| formula | case | functional | strain-induced change in total energy [meV per atom] | longitudinal stress in uniaxial tension (+) or compression (−) [GPa] |
|---|---|---|---|---|
| wurtzite ClCu | -2% uniaxial deformation along [11̄00] | PW91 | 0.781 | -0.589 |